Ta2V3C4 (space group C2/m), dilute Si solute; r2SCAN; E$_{sol}$(Si_C) 2.39 eV; ΔH$_{sol}$(Si on C site) at saturation 3.29 eV; misfit volume of substitutional silicon on the carbon sublattice 10.0 Å³
Ti$_3$VC$_4$ (space group No. 65), silicon dissolved at low concentration; r2SCAN; E$_{sol}$(Si_C) 3.19 eV; ΔH$_{sol}$(Si on C site) at saturation 3.79 eV; misfit volume of substitutional silicon on the carbon sublattice 11.0 Å³
Ti$_2$V$_3$C$_4$ (space group No. 12), silicon dissolved at low concentration; r2SCAN; E$_{sol}$(Si_C) 2.56 eV; ΔH$_{sol}$(Si on C site) at saturation 3.63 eV; misfit volume of substitutional silicon on the carbon sublattice 10.6 Å³
Ti$_3$NbC$_2$ (space group No. 166), silicon dissolved at low concentration; r2SCAN; E$_{sol}$(Si_C) 0.55 eV; ΔH$_{sol}$(Si on C site) at saturation 2.71 eV; misfit volume of substitutional silicon on the carbon sublattice 8.5 Å³